compound  symmetry  system  functional  remark  isotropic hyperfine parameter a for ¹¹B [MHz]  axial part b of the boron-11 hyperfine tensor (where A∥ = a + 2b) [MHz]  nuclear quadrupole coupling constant of ¹¹B [MHz]  local spin population from Voronoi analysis [electrons]
h-BN  P63/mmc  C on B's site next to a vacancy of N, at the measured lattice, charge -1, spin 1/2, about C1 symmetry, nucleus: B with 3 N at 1.46 to 1.56 Å, 3.03 Å from the atom with the most spin  PBEsol on HSE06 geometries  this charge is never the stable one  -1.29  1.10  2.92  0.021